## N on O's site near the interface of amorphous HfO2 on amorphous InGa3Zn2O8, 1.5 Å into the amorphous InGa3Zn2O8 from interface 1, at a site bonded to 2 Ga + 1 Hf
DFT-HSE06 results
remark: one site in one model; a metastable level; the glass itself may hold the carrier; this method missed its lab check; includes rebonding
vertical charge transition level above the VBM of amorphous InGa₃Zn₂O₈ (charge 0 → -1): 3.45 eV
reorganization energy in the final charge state, q = 0 → -1: 1.44 eV
vertical charge transition level above the VBM of amorphous InGa₃Zn₂O₈ (charge -1 → 0): 0.71 eV
reorganization energy in the final charge state, q = -1 → 0: 1.30 eV
mass-weighted atomic displacement on charge capture or emission, ΔQ (0/-1): 8.1 amu^½ Å

## gallium interstitial close to the amorphous Al₂O₃/amorphous InGa₃Zn₂O₈ interface, 1.8 Å into the amorphous InGa3Zn2O8 from interface 1, bonded to 4 O at charge +3, bonded to 3 O + 1 Zn at charge +1
DFT-HSE06 results
remark: one site in one model; one charge is only metastable; the glass itself may hold the carrier; includes a wider rearrangement of the stack; not converged with the cell's size; an unsure charge correction; its depth differs with its charge; this method missed its lab check; includes rebonding
vertical charge transition level above the VBM of amorphous InGa₃Zn₂O₈ (charge +2 → +3): 0.67 eV
reorganization energy in the final charge state, q = +2 → +3: 2.75 eV
mass-weighted atomic displacement on charge capture or emission, ΔQ (+3/+2): 19.7 amu^½ Å